[r2SCAN] Sr3Ag2Ga4 (C2/m): unscreened plasma energy of free electrons = 3.73 eV, least unscreened plasma energy over polarisations = 2.75 eV, lowest plasmon = 11.46 eV, plasmonic quality −ε1/ε2 at 633 nm = 0.81, sunlight absorbed by an opaque piece = 37 %, daylight through a 10 nm film = 39 %
[r2SCAN] Ca3Rh2Pt2Ge4 (Immm): states at the Fermi level per eV per atom of its element (Ca 3d) = 0.25, states at the Fermi level per eV per atom of its element (Rh 4d) = 0.30, states at the Fermi level per eV per atom of its element (Pt 5d) = 0.30, states at the Fermi level per eV per atom of its element (Ge 4s) = 0.039, states at the Fermi level per eV per atom of its element (Ge 4p) = 0.42
[r2SCAN] CuAmSe2 (P3m1): plasma frequency = 2.56 eV, rms Fermi velocity = 2.90 ×10⁵ m/s, resistivity times mean free path = 23.0 ×10⁻¹⁶ Ω m², lowest plasma frequency = 1.92 eV, highest plasma frequency = 2.83 eV, resistivity times mean free path along best axis = 19.7 ×10⁻¹⁶ Ω m²
[r2SCAN] LiDyGe (P-62m): elastic constant (C11) = 116 GPa, elastic constant (C12) = 28.5 GPa, elastic constant (C13) = 39.0 GPa, elastic constant (C33) = 145 GPa, elastic constant (C44) = 66.3 GPa